{"formula": "CoIn8", "sg": "P-62m", "xc": "DFT-PBEsol", "unit-cell edge length a [angstrom]": 7.797, "c-axis lattice parameter [angstrom]": 3.898, "mass per unit volume [g/cc]": 7.909, "average nearest-neighbour interatomic distance [angstrom]": 2.801}
{"formula": "orthorhombic GaAl₅SbAs₅", "sg": "Pmm2", "case": "+1.5% shear strain between [100] and [010]", "xc": "rMS-RPBEl", "calculated minimum direct band gap [eV]": 1.202}
{"formula": "tetragonal intermetallic FePt₆Cu", "sg": "I4/mmm", "xc": "EAM (force field)", "Voigt–Reuss–Hill shear modulus [GPa]": 77.05, "Hill-averaged Young's modulus [GPa]": 211.0, "Poisson's ratio (Hill)": 0.369, "longitudinal sound speed in the polycrystalline material [km/s]": 4.394, "polycrystalline shear wave velocity [km/s]": 2.002, "θ_D from elastic constants [K]": 279.2}
{"formula": "B1 GeC", "xc": "DFT-PBEsol", "near-Fermi-level density of states (DOS, window half-width ≈ 0.2 eV) [states/eV per atom]": 0.423, "Fermi-surface average of v_F [10⁵ m/s]": 6.991, "ΔE relative to R3m [meV atom⁻¹]": 786.1}